Simulation summary

monoclinic BaCrF<sub>6</sub> (space group No. 12) by r2SCAN+U => μ_0M_s 0.21 T
monoclinic La<sub>6</sub>C<sub>3</sub>F<sub>2</sub> (space group No. 12) by r2SCAN meta-GGA => μ_0M_s 0.061 T, P(E<sub>F</sub>) 0.0 %